Simulation summary

Hf2CrN3 (Immm), +1.5% biaxial strain in the (001) plane, other dimensions held; PBEsol+DMFT; largest screened d-shell local moment in the paramagnetic phase: 2.584 μB; max. instantaneous d moment: 2.955 μB
WNi (Cmcm); PBEsol+DMFT; largest screened d-shell local moment in the paramagnetic phase: 0.067 μB; max. instantaneous d moment: 1.054 μB; m*/m_band: 1.184
ThCr2Si2-type SrCo2Si2 (I4/mmm); PBEsol+DMFT; largest screened d-shell local moment in the paramagnetic phase: 0.108 μB; max. instantaneous d moment: 1.353 μB; m*/m_band: 1.209
PdNi2Zn (P4/mmm); PBEsol+DMFT; largest screened d-shell local moment in the paramagnetic phase: 0.433 μB; max. instantaneous d moment: 1.002 μB; m*/m_band: 2.823